DFT results

crystal  symmetry  theory  result
zinc manganite (ZnMn<sub>2</sub>O<sub>4</sub>)  Cm, monoclinic  HSE06  sizes of the largest moments within atomic spheres (Mn) 3.98 μB; sizes of the largest moments within atomic spheres (O) 0.12 μB
Ca-Pd-Sn compound Ca<sub>2</sub>Pd<sub>5</sub>Sn  I4mm, tetragonal  r²SCAN  absorption of a small sphere in water (400 to 700 nm) 18 μm²/μm³; absorption of a small sphere in water (700 to 1350 nm) 5.0 μm²/μm³
strontium calcium niobium oxide (Sr<sub>2</sub>CaNbO<sub>6</sub>)  C2/m, monoclinic  r²SCAN  net magnetic moment 0.10 μB per atom
PuHI<sub>2</sub>  R3m, rhombohedral  r2SCAN+rVV10  net magnetic moment 0.00 μB per atom